Computed values

r2SCAN run on ordered CuGa0.5Al0.5Te2 in I-4, In at the Ga position, substitution level 1/4 finished: a = 6.066 Å, unit-cell parameter c = 12.06 Å, average bond length at the dopant site (4 nearest neighbors) = 2.793 Å, atomic volume change ΔΩ/Ω0 = 1.345 %
r2SCAN run on tetragonal LaVO4 in I4_1/amd, Ga at the vanadium position, substitution level 1/6 finished: a = 7.460 Å, unit-cell parameter c = 6.601 Å, average bond length at the dopant site (4 nearest neighbors) = 1.829 Å, atomic volume change ΔΩ/Ω0 = 0.700 %
HSE06 run on titanite-type CaGe2O5 in C2/c, Fe at the Ge position (6-fold site), substitution level 1/8 finished: a = 6.573 Å, unit-cell edge length b = 8.789 Å, unit-cell parameter c = 6.888 Å, average bond length at the dopant site (6 nearest neighbors) = 1.934 Å, atomic volume change ΔΩ/Ω0 = -0.144 %
r2SCAN run on FeCo2PdNi4 in P-4m2 finished: a = 3.617 Å, unit-cell parameter c = 6.964 Å
r2SCAN run on FeCo3Ni3 in P63/m finished: a = 6.561 Å, unit-cell parameter c = 4.026 Å, mass per unit volume = 9.044 g/cc, avg. NN distance rNN = 2.453 Å, average distance from Fe to its 12 nearest neighbors = 2.481 Å
HSE06 run on K4H3F in I4/mmm finished: a = 5.566 Å, unit-cell parameter c = 11.19 Å, mass per unit volume = 1.710 g/cc, avg. NN distance rNN = 2.747 Å, minimum nearest-neighbour distance = 2.687 Å
HSE06 run on stishovite (SiO2) in P4_2/mnm, Pt at the Si position, substitution level 1/16 finished: a = 4.205 Å, unit-cell parameter c = 2.694 Å, average bond length at the dopant site (6 nearest neighbors) = 1.932 Å, atomic volume change ΔΩ/Ω0 = 2.412 %
r2SCAN run on Ba4HfO6 in R-3c, Sb at the Hf position, substitution level 1/4 finished: a = 10.41 Å, unit-cell parameter c = 12.92 Å, average bond length at the dopant site (6 nearest neighbors) = 2.189 Å, atomic volume change ΔΩ/Ω0 = 0.469 %
r2SCAN run on ordered Sn0.25Ge0.625Si0.125 in Pmm2 finished: a = 4.140 Å, unit-cell edge length b = 4.159 Å, unit-cell parameter c = 11.78 Å
r2SCAN run on Ti4MoRh3 in P4/mmm finished: a = 3.127 Å, unit-cell parameter c = 12.28 Å, mass per unit volume = 8.244 g/cc, avg. NN distance rNN = 2.661 Å, average distance from Mo to its 8 nearest neighbors = 2.676 Å
r2SCAN run on NaYP2S6 in P-1 finished: a = 6.935 Å, unit-cell edge length b = 7.162 Å, unit-cell parameter c = 9.175 Å
PBEsol run on La3Zn2 in I4/mmm, Y substituting for La (13-fold site), 1 in 15 finished: a = 3.730 Å, unit-cell parameter c = 19.12 Å, average bond length at the dopant site (13 nearest neighbors) = 3.479 Å, atomic volume change ΔΩ/Ω0 = -0.273 %
r2SCAN run on MgCd5Se6 in R3, S substituting for Se (site 2 of 4), 1 in 12 finished: a = 7.456 Å, unit-cell parameter c = 21.05 Å, average bond length at the dopant site (4 nearest neighbors) = 2.559 Å, atomic volume change ΔΩ/Ω0 = -1.054 %
r2SCAN run on NiAs-type SnCu in P63/mmc, Co substituting for Sn, 1 in 16 finished: a = 4.101 Å, unit-cell parameter c = 5.012 Å, average bond length at the dopant site (6 nearest neighbors) = 2.608 Å, atomic volume change ΔΩ/Ω0 = -1.849 %
r2SCAN run on ordered ScP0.5As0.5 in R-3m, N at the P position, substitution level 1/13 finished: a = 3.793 Å, unit-cell parameter c = 18.61 Å, average bond length at the dopant site (6 nearest neighbors) = 2.455 Å, atomic volume change ΔΩ/Ω0 = -1.639 %
r2SCAN run on Pb3Sn3Se2Te4 in Cm, Sb substituting for Pb (site 3 of 3), 1 in 9 (remark: doubtful: the k-mesh, or the interpolation on it, may be too coarse) finished: a = 14.85 Å, unit-cell edge length b = 4.457 Å, unit-cell parameter c = 12.88 Å, average bond length at the dopant site (6 nearest neighbors) = 3.175 Å, atomic volume change ΔΩ/Ω0 = -0.502 %